bare a-HfO2, reaction [C6H6N]* + Ru(tmm)(CO)3 → [C6H6N]Ru(tmm)(CO)2* + CO (Ru(tmm)(CO)3 = tricarbonyl(trimethylenemethane)ruthenium) at a full inhibitor layer of aniline (bound by aniline → C6H6N* + H*; 1.7 per nm²), 1.19 nm² supercell, gas pressure 10 Pa by transition-state theory on HSE06-D3(BJ)//r2SCAN+rVV10 (remark: not checked against measurements; an unconfirmed saddle; one patch of a glass that a learned potential made; with estimated vibrations) -> log10 k_fwd (k_fwd in s⁻¹, adsorbed reactant) at 250 °C -9.0
OH-terminated a-MoO3 (4.1 OH/nm²) as a model for molybdenum native oxide, reaction Ru(EtCp)2 → C14H17Ru* + H* (by C-H scission; Ru(EtCp)2 = bis(ethylcyclopentadienyl)ruthenium) at a full inhibitor layer of (dimethylamino)trimethylsilane (bound by SiMe3(NMe2) + H* → SiC3H9* + C2H7N; 2.7 per nm²), less one molecule per cell,, 1.46 nm² supercell, gas pressure 10 Pa by transition-state theory on HSE06-D3(BJ)//r2SCAN+rVV10 (remark: not checked against measurements; a lower path may exist; a surface atom is drawn up, over an unknown barrier; from a constrained structure, not a true saddle; one patch of a glass that a learned potential made; with estimated vibrations) -> Arrhenius activation energy of the reaction from the adsorbed state at 250 °C 1.07 eV, log10 k_fwd (k_fwd in s⁻¹, adsorbed reactant) at 250 °C 3.3, log10 of the reverse rate constant in s⁻¹ at 250 °C 8.1, log10 of the site-normalized forward reaction rate in s⁻¹ at 250 °C, treating the reaction as irreversible -1.4
silicon (100) surface, 2×1 dimer reconstruction, with one chlorine atom on each dimer atom, reaction MoCl5 → MoCl4* + Cl* (opening one of the surface's Si-Si bonds), 1.18 nm² supercell, gas pressure 10 Pa by transition-state theory on optB88-vdW//r2SCAN+rVV10 (remark: r2SCAN+rVV10 missed its lab check on sticking probabilities; a spin crossing wasn't calculated; an upper limit; with estimated vibrations) -> log10 k_fwd (k_fwd in s⁻¹, adsorbed reactant) at 250 °C -5.7
W (110), bare, reaction [C3H7O]* + HfCl4 → Cl* + [C3H7O]HfCl3 at a full inhibitor layer of isopropanol (bound by iPrOH → C3H7O* + ½ H2; 4.0 per nm²), 1.48 nm² supercell, gas pressure 10 Pa by transition-state theory on optB88-vdW//r2SCAN+rVV10 (remark: not checked against measurements; a higher saddle may lie on the way; an unconfirmed saddle; with estimated vibrations) -> log10 k_fwd (k_fwd in s⁻¹, adsorbed reactant) at 250 °C -0.5
methylated amorphous SiO2 with 2.8 Si-CH3/nm² and 1.4 OH/nm² (model of SiOCH), reaction O-[C3H9Si]* + Cu(hfac)2 → O-Cu(hfac)* + [C3H9Si]hfac (Cu(hfac)2 = bis(hexafluoroacetylacetonato)copper) at a full inhibitor layer of (dimethylamino)trimethylsilane (bound by SiMe3(NMe2) + H* → SiC3H9* + C2H7N; 0.7 per nm²), 1.45 nm² supercell by HSE06-D3(BJ)//r2SCAN+rVV10 (remark: not checked against measurements; an unconfirmed saddle; crowded by its periodic images; one patch of a glass that a learned potential made; the slab may have a lower form) -> reaction barrier from the adsorbed state 2.11 eV
Cl/NH-terminated β-Si3N4(0001) (6.0 Cl nm⁻², 6.0 NH nm⁻²), reaction N-H* + RuCp2 → N-Ru(C5H5)* + CpH (RuCp2 = bis(cyclopentadienyl)ruthenium), 1.50 nm² supercell, gas pressure 10 Pa by transition-state theory on ωB97M-V//r2SCAN+rVV10 (remark: r2SCAN+rVV10 missed its lab check on sticking probabilities; a higher saddle may lie on the way) -> Arrhenius activation energy of the reaction from the adsorbed state at 250 °C 5.10 eV, log10 k_fwd (k_fwd in s⁻¹, adsorbed reactant) at 250 °C -36.5, log10 of the reactive sticking coefficient at 250 °C -48.8
amorphous WO3 with 4.1 OH per nm² (a model of tungsten's native oxide), carrying the product of Mo(C6H6)2 → Mo(C6H6)* + C6H6, H2 adsorbed, 1.46 nm² cell, gas at 10 Pa by transition-state theory on r2SCAN+rVV10 (remark: not checked against measurements; one patch of a glass that a learned potential made; the precursor's own reaction is doubtful) -> lg θ_eq for molecular adsorption at 250 °C, with no reactions considered -7.9
AlN(0001), with NH2 on three in four of the top Al atoms and NH3 on the rest, carrying the product of Ru(chd)(CO)3 → Ru(chd)(CO)2* + CO, reaction Ru(chd)(CO)2* + H2 → Ru(chd)(CO)2(H2) (which leaves the surface), 1.00 nm² supercell, gas pressure 10 Pa by transition-state theory on rev-vdW-DF2//r2SCAN+rVV10 (remark: not checked against measurements; a barrierless path may exist; the polar slab has an unscreened field; the surface rearranged as it relaxed) -> log10 of net reaction events per site per second at 150 °C, disregarding competing reactions 2.1, log10 of net reaction events per site per second at 250 °C, disregarding competing reactions 2.6, log10 of net reaction events per site per second at 350 °C, disregarding competing reactions 3.0, log10 of net reaction events per site per second at 450 °C, disregarding competing reactions 3.3
OH-terminated amorphous InGaZnO4 (6.9 OH nm⁻²), reaction O-H* + Hf(MeCp)2Me(OMe) → O-Hf(MeCp)2Me* + MeOH (Hf(MeCp)2Me(OMe) = methoxo(methyl)bis(methylcyclopentadienyl)hafnium), 1.16 nm² supercell by HSE06-D3(BJ)//r2SCAN+rVV10 (remark: not checked against measurements; one patch of a glass that a learned potential made; the slab has a lower form) -> ΔE, separated reactants → adsorbed products -1.94 eV, reaction energy including product desorption, relative to the separated reactants -0.95 eV, reaction energy for desorption of the gaseous product 0.99 eV
OH-terminated amorphous Al2O3 (7.2 OH nm⁻²), reaction [C6H5N]H* + InCp → [C6H5N]In* + CpH (InCp = (cyclopentadienyl)indium) at a full inhibitor layer of aniline (bound by aniline + OH* → C6H6N* + H2O; 4.5 per nm²), less one molecule per cell,, 1.11 nm² supercell, gas pressure 10 Pa by transition-state theory on HSE06-D3(BJ)//r2SCAN+rVV10 (remark: not checked against measurements; one patch of a glass that a learned potential made; the slab has a lower form; with estimated vibrations) -> log10 k_fwd (k_fwd in s⁻¹, adsorbed reactant) at 250 °C -0.8
bare TaN(100), cubic phase, distorted, reaction Si(nPr)(OMe)3 → C6H15O3Si* + H* (by C-H scission, on the surface's metal atoms; Si(nPr)(OMe)3 = trimethoxy(propyl)silane), 1.54 nm² supercell, gas pressure 10 Pa by transition-state theory on r2SCAN+rVV10 (remark: this method missed its lab check on sticking probabilities; a structure isn't fully relaxed; assumes that the H is carried off; its electronic state is in doubt; the ideal slab's distortion is peculiar to this cell) -> log10 of net reaction events per site per second at 150 °C, disregarding competing reactions -1.1, log10 of net reaction events per site per second at 250 °C, disregarding competing reactions 1.4, log10 of net reaction events per site per second at 350 °C, disregarding competing reactions 3.0, log10 of net reaction events per site per second at 450 °C, disregarding competing reactions 3.9
Ru (0001), bare, reaction [C2H5S2]* + Ru(tmm)(CO)3 → [C2H5S2]Ru(tmm)(CO)2* + CO (Ru(tmm)(CO)3 = tricarbonyl(trimethylenemethane)ruthenium) at a full inhibitor layer of 1,2-ethanedithiol (bound by ethanedithiol → C2H5S2* + ½ H2; 3.2 per nm²), 1.57 nm² supercell, gas pressure 10 Pa by transition-state theory on optB88-vdW//r2SCAN+rVV10 (remark: not checked against measurements; a spectator ligand has slipped on or left its metal; from a constrained structure, not a true saddle; the top may be a constrained point on the way into the layer; with estimated vibrations) -> log10 of net reaction events per site per second at 150 °C, disregarding competing reactions -9.1, log10 of net reaction events per site per second at 250 °C, disregarding competing reactions -7.7, log10 of net reaction events per site per second at 350 °C, disregarding competing reactions -6.7